Calculated properties

## Ca2MgFeSi4O12 in #5
r2SCAN+U results
maximum local magnetic moment: 3.47 μ_B
magnetisation μ_0M: 0.00 T
energy gain of the FM state over the most stable alternative spin configuration: -1 meV per magnetic atom

## FeBSe3 in #12
r2SCAN+rVV10 results
volume: 22.2 Å^3/atom

## CdOI2 in #143
r2SCAN+rVV10 results
E_f: -0.59 eV per atom

## MnCo2Ga4 in #65, double counting: fixed, kelvin: 600
r2SCAN+DMFT at 600 K with a fixed double counting results
percentage of magnetic-ion-derived states at the poorer edge of the DMFT gap E_g, reported as 0 if E_g is zero or set by a wide band: 0.00 %

## HfNb2O5 in P-1
r²SCAN results
mass density: 6.52 g/cm³
formation energy with respect to competing phases: 140 meV per atom
cohesive energy: 7.08 eV per atom

## Al2TiS4 in #164
r2SCAN+rVV10 results
mass density: 2.71 g/cm³
formation energy with respect to competing phases: 79 meV per atom
cohesive energy: 4.84 eV per atom
density of states at the Fermi level: 0.06 per eV per atom

## Mn3IrB in #221
r²SCAN results
volume: 12.5 Å^3/atom

## BN (boron nitride) in #26
r²SCAN results
calculated electronic band gap: 2.94 eV
measured: BN (h-BN, P63/mmc): band gap 6.1 eV

## beta-strontium dibromide in #225
the RPA on formation and cohesion (on r2SCAN's orbitals) results
compound formation energy from RPA total energies: -2.44 eV per atom
RPA cohesive energy: 3.73 eV per atom
measured: SrBr2 (P4/n): formation enthalpy -715.9 kJ/mol (298 K), cohesive energy 3.83 eV per atom (heats of formation)

## Al10Si15O44 in #1
HSE results
calculated electronic band gap: 4.99 eV

## CoSe2 (cobalt diselenide) in #61
r²SCAN results
mass density: 6.97 g/cm³
formation energy with respect to competing phases: 13 meV per atom
cohesive energy: 3.58 eV per atom
density of states at the Fermi level: 0.27 per eV per atom
measured: CoSe2 (Pa-3): density 7.1618 g/cm³ (300 K)

## YRhTiO5 in Pbam
r²SCAN results
E_f: -2.68 eV per atom